DFT results

Task: estimate the hybrid DFT (HSE06) result for CsLiCuP (R3m, No. 160).
Answer: calculated minimum direct energy gap 0.22 eV, calculated band gap in the presence of spin-orbit coupling 0.21 eV and calculated spin-orbit-corrected direct band-gap energy 0.21 eV

Task: estimate the r2SCAN+U result for CsTl2UCl6 (R3, No. 146).
Answer: per-atom electron population of the occupied Cs(5p) states 6.0, band center ε_5p − E_VBM of occupied Cs states -9.01 eV, per-atom electron population of the occupied Tl(6s) states 2.0, band center ε_6s − E_VBM of occupied Tl states -5.30 eV, per-atom electron population of the occupied Tl(6p) states 0.7 and per-atom electron population of the occupied U(6d) states 1.6

Q: What does r2SCAN+rVV10 give for BaAgBi3 (Pmn21)?
A: The DOS(E_F) is 0.43 per eV per atom.

Q: What does r2SCAN+rVV10 give for Fr2Ag2TiSe4 (C222, No. 21)?
A: The per-atom electron population of the occupied Ag(4d) states is 9.8, the band center ε_4d − E_VBM of occupied Ag states is -3.63 eV, the per-atom electron population of the occupied Ti(3d) states is 2.8, the band center ε_3d − E_VBM of occupied Ti states is -2.17 eV, the per-atom electron population of the occupied Se(4p) states is 4.9 and the band center ε_4p − E_VBM of occupied Se states is -2.28 eV.

Q: What does DFT (r2SCAN) give for La2Pd3Sn4Ge (P-4m2, No. 115)?
A: The resistivity × MFP, worst axis is 27.6 ×10⁻¹⁶ Ω m².

Task: estimate the DFT (r2SCAN) result for Ta2Mn3Co (R-3m).
Answer: resistivity × MFP, worst axis 19.2 ×10⁻¹⁶ Ω m² and transport spin polarization -11 %

Task: estimate the DFT (r2SCAN) result for Sr3Ca2Pd2 (C2/m, No. 12).
Answer: magnitude of the Pd quadrupole coupling constant 50.9 MHz and highest Pd NQR frequency 14.0 MHz

Task: estimate the DFT (r2SCAN) result for Ta2RuAu (I4/mmm, No. 139).
Answer: real dielectric function ε_1(633 nm) 0.71 and imaginary part of the relative permittivity at 633 nm 34